With r2SCAN with a full core hole, we obtain for an O atom (neighbours Zn at 1.91 Å (which has 4 O), Zn at 1.96 Å (4 O), In at 2.21 Å (6 O), In at 2.37 Å (6 O)) in a-In–Ga–Zn–O with cation ratio In:Ga:Zn = 3:1:2 (defect-free quenched configuration #2, spectral broadening 1 eV, measured ZnO peak used as the energy calibration standard) (remark: not checked against measurements; a learned potential made the glass) a peak cross-section of the O K-edge absorption (1st of 3 peaks) of 1.12 Mb, a peak cross-section of the O K-edge absorption (2nd of 3 peaks) of 1.04 Mb and a peak cross-section of the O K-edge absorption (3rd of 3 peaks) of 0.46 Mb.
With B2GP-PLYP-D3(BJ)//ωB97X-D3(BJ), we obtain for the gas-phase dissociative ionization e⁻ + Ir(C4H6) → Ir⁺ + 1,3-C4H6 + 2 e⁻ (ligand: butadiene) (remark: not checked against measurements; includes a large, rough spin-orbit shift; a ground state's spin is unsure) a thermochemical threshold energy at 0 K of 11.18 eV.
With rev-vdW-DF2, we obtain for an ordered monolayer of the carboxylic acid C19H38O2 (R-COOH → RCOO* + H*, R = octadecyl, H* on a surface anion) on clean alpha-Al2O3 (0001) (areal density 3.41 nm⁻², 2-molecule supercell) (remark: not checked against measurements) a reaction energy per molecule (from the uncoated surface and the gas, negative if favourable) of -3.76 eV and a reaction energy per area (from the uncoated surface and the gas, negative if favourable) of -12.8 eV/nm².
With RPBE ΔSCF on r2SCAN+rVV10 geometries, we obtain for a surface Ru atom (bonded to 9 Ru, and to N of the adsorbate; 1.1 Å below the adsorbate-free surface's top heavy atom; one of 2 alike) beside intact adsorbed Mo(NMe2)4 on Ru(0001)-p(2×2)-O (θ = 1/4, hcp sites) (areal coverage of 0.99 per square nanometer) (remark: its lab check passed, but had no case like this; partly dissociated, with a bond stretched by over 18%) a core-level Ru 3d5/2 binding energy (from the Fermi level, calibrated to one measured line) of 279.70 eV and a core-level Ru 3d5/2 binding-energy shift (relative to the substrate's own line) of -0.30 eV.
With DD-PBE0, we obtain for H_i in a melt-quenched a-InGaZnO4 model, dT/dt = -3 K/ps during the quench (168-atom model no. 4) (remark: a learned potential made the glass; the activation energy is too high, to judge by measurements) a long-range migration barrier from the deepest site (charge +1) of 1.26 eV.
Calculations on an Ir_5 cluster adsorbed on the α-cristobalite SiO2(101) surface at a coverage of 4.9 single silanols/nm² (putative global minimum, unreacted with the surface) with rev-vdW-DF2 (remark: the same calculation in r2SCAN+rVV10 missed its lab check; may include a change of the surface itself; rests on an intact structure that is metastable against reacting with the surface; the flat form isn't level) yield a binding energy per atom against isolated adatoms (positive if bound) of 2.78 eV, an energy to detach one atom as an isolated adatom of 3.20 eV, an energy per atom relative to the bulk metal of 3.41 eV, a binding energy per atom against free atoms (positive if bound) of 4.30 eV and an energy to split into adsorbed clusters of 3 and 2 atoms of 4.27 eV.
With spin-polarized r2SCAN+rVV10 on geometries relaxed without spin, we obtain for the Cr(001)/P4mm-PbTiO3(001)/Cr(001) junction in short circuit (ferroelectric thickness 17 cation layers, TiO2 terminal planes, bcc chromium contacts strained to match the film, ideally abrupt interfaces, one domain) (remark: the same calculation in HSE06 missed its lab check; carriers spilled into the film in r2SCAN+rVV10, so barriers and fields reflect a pinned band edge, not the interface) an electron barrier (interface that the polarization points away from) of 0.24 eV, an electron barrier (interface that the polarization points toward) of -0.28 eV, a hole barrier (interface that the polarization points away from) of 1.76 eV and a hole barrier (interface that the polarization points toward) of 2.28 eV.
Calculations on N on Te's site beside a vacancy of Te in the same plane in free-standing monolayer 2H-MoTe2 with DFT-HSE06 (remark: not checked against measurements) yield a binding energy (positive if they attract) (between neutral defects) of 0.15 eV.
With r2SCAN-D4//PBE0-D3(BJ), we obtain for the gas-phase reaction Ti(MeCp)Et3 → Ti(MeCp)HEt2 + C2H4 (remark: not checked against measurements) an activation enthalpy at 298 K (one step) of 136.6 kJ/mol.
With DFT-r2SCAN, we obtain for a Zn atom (bonded to 4 O; 3.73 Å from the defect) at an O vacancy holding one H (charge -1; as H on metal; the missing O was bonded to 4 Zn; nearest metals Zn at 1.4 Å, Zn at 1.6 Å, Zn at 1.8 Å, Zn at 2.2 Å and Zn at 3.6 Å) in amorphous Ga-Zn mixed oxide with a molar Ga-to-Zn ratio of 1:5 (remark: not checked against measurements; a learned potential made the glass; metals trap two of the electrons, and in HSE06 such forms are almost never as stable as charge +1; without the cell's charged background, about 0.2 eV higher per unit of positive charge; with the core hole its sign may differ) an initial-state Zn 1s binding-energy shift (relative to its element's mean in the defect-free film) of 0.05 eV and an initial-state Zn 1s binding-energy shift (relative to the same atom without the defect) of -0.05 eV.
Calculations on the Sn_In defect in wurtzite InN in P63mc (q = +1, defect density 1×10²⁰ cm⁻³, without phonon-carrier scattering, orientational average) with PBEsol (partly with r2SCAN force constants) + T-matrix and Boltzmann transport (remark: the same calculation in r2SCAN missed its lab check on dopants that give free carriers; the defect's scattering is probably a little low; the host's gap nearly or wholly closes in this functional) yield a lattice thermal conductivity at 200 K of 151 W/(m K), a lattice thermal conductivity at 400 K of 67.4 W/(m K) and a lattice thermal conductivity at 600 K of 41.8 W/(m K).
Calculations on the Ag_Si defect in diamond cubic Si (total magnetic moment 1 μB for q = 0 and 2 μB for q = -1) with DFT-r2SCAN (remark: the spin is unsure; such barriers missed their lab check, and real ones can be far lower) yield a Marcus capture barrier (electron capture at charge 0) of 0.27 eV.